First-principles data

When NbSn2 (Fddd) is calculated with DFT-r2SCAN, the ⟨ε2^inter⟩ (800–2500 nm) is 35.
When Ta4VMo3 (Pmmm) is calculated with DFT-r2SCAN, the Vzz(V) is -0.37 ×10²¹ V/m², the V quadrupolar asymmetry parameter ηQ is 0.02, the magnitude of the V quadrupole coupling constant is 0.466 MHz and the highest V NQR frequency is 0.100 MHz.